Computed values

Compound & System & Theory & Remark & Quadrupole coupling C_Q of ¹⁷O [MHz] \\
\hline
InGaZnO4 in a low-density amorphous state at 5.24 g/cm³ & O atom (bonded to 1 In, 1 Ga and 1 Zn; 2.56 Å from the defect) at an O vacancy holding one H (charge -1; as H on metal; the missing O was bonded to 1 In, 2 Ga and 1 Zn; nearest metals Zn at 1.6 Å, In at 2.0 Å, Ga at 2.3 Å, In at 3.2 Å and Ga at 3.4 Å) & LAK on r2SCAN geometries & such values missed their lab check; a learned potential made the glass; it may ionize in a larger cell; metals trap two of the electrons, and in HSE06 such forms are almost never as stable as charge +1; the sign means little, as η is near 1 & -4.58 \\